Computed values

1. Na2PtO2 (Immm), at 600 K: r2SCAN median free path ℓ of the phonons that carry heat 20 nm, median phonon group velocity (heat-carrying modes) 3.2 km/s, median phonon scattering time for heat-carrying modes 6.1 ps
2. ClO4PbRe (Pmn2_1): r2SCAN mean force-constant self-term for Pb 55 N/m, mean force-constant self-term for Re 1241 N/m, mean force-constant self-term for O 302 N/m, mean force-constant self-term for Cl 41 N/m
3. Ba2Ca2OSb2 (I4/mmm), conduction electrons: HSE06+SOC absolute Seebeck coefficient S(T = 300 K) at doping level N = 1e+18 cm⁻³ -323 μV K⁻¹, absolute Seebeck coefficient S(T = 300 K) at doping level N = 1e+19 cm⁻³ -145 μV K⁻¹, absolute Seebeck coefficient S(T = 300 K) at doping level N = 1e+20 cm⁻³ -43 μV K⁻¹
4. NaCaAlF6·H2O (P2_1/c): r2SCAN Na root mean square displacement (1D RMSD) at 298 K 0.125 Å, Ca root mean square displacement (1D RMSD) at 298 K 0.083 Å, Al root mean square displacement (1D RMSD) at 298 K 0.077 Å, O root mean square displacement (1D RMSD) at 298 K 0.104 Å, H root mean square displacement (1D RMSD) at 298 K 0.176 Å, F root mean square displacement (1D RMSD) at 298 K 0.107 Å